According to HSE06 ΔSCF on r²SCAN+rVV10 geometries, a surface O atom (bonded to 2 Si, and to Hf of the adsorbate; 2.3 Å below the adsorbate-free surface's top heavy atom) beside intact adsorbed Hf(OMe)4 on amorphous SiO2 with 4.1 OH per nm² (coverage 0.69 per nm²) (remark: its lab check passed, but had no case like this; one small patch, and a learned potential made the glass; the surface is metastable, as it has a lower form) has an O 1s binding energy (referenced to the vacuum level of the adsorbate-free surface, calibrated to one measured line) of 538.32 eV and an oxygen 1s core-electron binding energy shift (ΔCEBE) from the same level in the substrate of 0.15 eV.
At the r²SCAN with half a core hole level, an O atom (neighbours Zn at 1.97 Å (which has 5 O), In at 2.06 Å (5 O), In at 2.06 Å (5 O)) in underdense amorphous InGaZnO4 of density 5.24 g/cm³ (non-defective cell, melt-quench realization 2, spectrum broadened by 1 eV, photon energies calibrated using the experimental ZnO peak) (remark: such values missed their lab check; a learned potential made the glass) shows a position of the 5th of 5 absorption peaks at the O K edge of 545.2 eV.
According to ωB97M-V//ωB97X-D3(BJ), gaseous TaEt (name: ethyltantalum) (remark: not checked against measurements) has an IP_vert of 6.90 eV, an IP_ad (cation rearranges during geometry optimization) of 6.71 eV, an electron affinity at the fixed neutral geometry of 0.36 eV, an adiabatic electron affinity of 0.47 eV and an anion vertical detachment energy of 0.53 eV.
At the HSE06-D3(BJ)//r²SCAN+rVV10 with a ωB97M-V cluster correction level, the etch step (*Si)SiF3 → *SiF + SiF2(g) (SiF2 leaving; once the site has reacted with 2 F2) on Si(111) with one F on each top Si atom (lateral cell area of 1.15 nm²) (remark: r2SCAN+rVV10 missed its lab check on barriers; an adsorbed atom starts beneath the surface; the saddle may be that of another motion) shows a largest cumulative energy rise from any state to a later one on the reaction and desorption pathway of 1.68 eV.
According to transition-state theory on r²SCAN+rVV10, MoCl5 adsorbed on clean Ru(0001) (lateral cell area: 1.01 nm²) has a kB T² d ln k_des/dT for molecular desorption at 250 °C of 5.85 eV, a log10 of the prefactor of molecular desorption in s⁻¹ at 250 °C of 18.4, a log10 of the rate coefficient for molecular desorption in s⁻¹ at 150 °C of -51.3, a log10 of the rate coefficient for molecular desorption in s⁻¹ at 250 °C of -37.9, a log10 of the rate coefficient for molecular desorption in s⁻¹ at 350 °C of -28.9 and a log10 of the rate coefficient for molecular desorption in s⁻¹ at 450 °C of -22.4.
According to ωB97M-V//r²SCAN+rVV10, the reaction O-H* + Hf(MeCp)2Me(OMe) → O-Hf(MeCp)2Me* + MeOH (Hf(MeCp)2Me(OMe) = methoxo(methyl)bis(methylcyclopentadienyl)hafnium) at a full inhibitor layer of acetic acid (bound by AcOH + OH* → C2H3O2* + H2O; 6.7 per nm²), less one molecule per cell, on amorphous HfO2 with 6.7 OH/nm² (lateral cell area: 1.19 nm²) (remark: not checked against measurements; a surface atom is drawn up, over an unknown barrier; one patch of a glass that a learned potential made) has a ΔEr for forming the adsorbed products from the non-interacting reactants of -0.03 eV.
At the B2GP-PLYP-D3(BJ)//ωB97X-D3(BJ) level, the I-loss channel forming AsO2⁻ in DEA to gaseous AsO2I (remark: not checked against measurements) shows a thermochemical reaction threshold ΔE(0 K) of -1.95 eV.
At the optB88-vdW//rev-vdW-DF2 level, the reaction of MoCl4 gas with 2 HCHO gas to form solid molybdenum, 2 CO(g) and 4 HCl(g) (remark: this method missed its lab check, putting depositions too far uphill) shows an electronic energy of reaction of 1.54 eV, a Gibbs free energy of reaction at 200 °C and 1 bar partial pressure of each gas of -0.57 eV, a Gibbs free energy of reaction at 300 °C and 1 bar partial pressure of each gas of -0.94 eV and a Gibbs free energy of reaction at 400 °C and 1 bar partial pressure of each gas of -1.31 eV.
At the transition-state theory on r²SCAN+rVV10 level, the reaction MoCp2H2 → MoH(C5H5)2* + H* (MoCp2H2 = bis(cyclopentadienyl)dihydridomolybdenum) at a full inhibitor layer of bis(dimethylamino)dimethylsilane (bound by SiMe2(NMe2)2 → SiC4H12N* + C2H6N*; 1.3 per nm²), less one molecule per cell, on bare W(110) (1.48 nm² cell, gas at 10 Pa) (remark: not checked against measurements; assumes that the H is carried off; with estimated vibrations) shows a log10 of the site-normalised net rate (s⁻¹) at 150 °C, parallel reactions not considered of 4.2, a log10 of the site-normalised net rate (s⁻¹) at 250 °C, parallel reactions not considered of 4.2 and a log10 of the site-normalised net rate (s⁻¹) at 350 °C, parallel reactions not considered of 4.1.
According to HSE06 ΔSCF on r²SCAN+rVV10 geometries, a C atom (bonded to 3 H and Al) of intact adsorbed AlMeCl2 on (0001) surface of β-Si3N4 with NH2 and NH coverages of 6.0 and 6.0 nm⁻² (adsorbate coverage of 0.67 per nm²) (remark: not checked against measurements) has a core-level C 1s binding-energy shift (relative to C bonded to 3 H and Al in gaseous AlMeCl2) of -2.97 eV.
According to transition-state theory on optB88-vdW//r²SCAN+rVV10, (cyclopentadienyl)tris(dimethylamido)hafnium adsorbed on a full inhibitor layer of diethyl sulfide (bound by Et2S → C4H9S* + ½ H2; 2.7 per nm²) on clean Cu(111) (lateral cell area: 1.48 nm²) (remark: not checked against measurements; with estimated vibrations) has a log10 of the rate coefficient for molecular desorption in s⁻¹ at 150 °C of 9.2, a log10 of the rate coefficient for molecular desorption in s⁻¹ at 250 °C of 11.1 and a log10 of the rate coefficient for molecular desorption in s⁻¹ at 350 °C of 12.4.
At the r²SCAN-D4//ωB97X-D3(BJ) level, the gas-phase ion-pair formation e⁻ + ZnCl(dmae) → ZnCl⁻ + dmae⁺ (rearranged) + e⁻ (dmae: 2-dimethylaminoethoxo) (remark: not checked against measurements) shows a thermochemical reaction threshold ΔE(0 K) of 7.08 eV.